Simulation summary

formula  symmetry  functional  result
PtNiNb  C2/c, monoclinic  AM05  DOS within ~0.2 eV of E$_F$ 0.714 states/eV per atom
Ag$_3$NbMg$_2$  P4/mmm, tetragonal  PBEsol  DOS within ~0.2 eV of E$_F$ 0.487 states/eV per atom; direction-averaged Drude plasma frequency 6.047 eV; ħω_p,ab 6.743 eV; intraband plasma energy for polarisation parallel to the c axis 4.333 eV; directionally averaged resistivity–mean free path product 10.46 10⁻¹⁶ Ω m²; product of resistivity and electron mean free path in the ab plane 8.622 10⁻¹⁶ Ω m²
TaHf$_3$N$_4$  P$\bar{6}$m2, hexagonal  HSE12s  DOS within ~0.2 eV of E$_F$ 0.304 states/eV per atom
AlGa$_4$N$_4$P  R3m, rhombohedral  HSE06  DOS within ~0.2 eV of E$_F$ 0.044 states/eV per atom